The reaction SiH(NMe2)3 → Si(NMe2)3* + H* (SiH(NMe2)3 = tris(dimethylamino)silane) at a full inhibitor layer of aniline (bound by aniline → C6H6N* + ½ H2; 1.9 per nm²) on bare Ru(0001) surface (1.57 nm² cell) was studied in optB88-vdW//r2SCAN+rVV10 (remark: not checked against measurements), where its reaction energy to the adsorbed products, relative to the separated reactants equals -0.88 eV. Within optB88-vdW//r2SCAN+rVV10, the reaction aniline → NHPh* + H* (by N-H scission) on bare Mo(110) (1.12 nm² cell) (remark: not checked against measurements) is found to have a ΔEr for forming the adsorbed products from the non-interacting reactants, with the surface annealed of -3.16 eV.